DFT results

crystal	symmetry	system	method	remark	result	experiment
ScRhPt2	P4/mmm	uniaxial [100] strain of +1%	HISS	-	cell volume per atom 15.2 Å^3/atom	-
InSb2	P-3m1	-	DFT-r2SCAN	doubtful	phonon-limited basal-plane resistivity at 300 K 28.70 μΩ-cm; 300 K lattice-scattering resistivity along c 24.84 μΩ-cm; electron-phonon interaction constant lambda 1.445; electron mean free path at 300 K 3.742 nm	-
Pt7Sn	Fm-3m	-	DFT-r2SCAN	-	heat of formation -0.19 eV atom⁻¹	-
Sc2ZrZn3	P4/mmm	-	MACE-MPA-0 (machine-learned potential)	-	lowest zone-center optical phonon frequency (negative if imaginary) 94.81 cm^-1	-
MgAlAsO	#29	-	DFT-r2SCAN	-	mean high-frequency relative permittivity 6.342; long-wavelength index of refraction (isotropic average) 2.518	-
rock-salt SrO	-	-	sX-LDA	doubtful: the cell isn't fully relaxed	theoretical E<sub>g</sub>^dir 4.546 eV	smallest direct gap = 5.79 eV (NaCl type, single crystal, 2 K, direct gap at X point)
SrNiSi	#129	-	DFT-HSE06	-	cell volume per atom 23.5 Å^3/atom	-
HfZrNi<sub>4</sub>B<sub>4</sub>	#65	+2.4% shear strain between [001] and [010]	PET-MAD-S 1.6 (machine-learned potential)	-	strain energy per atom 2.770 meV atom⁻¹; shear stress component 3.706 GPa	-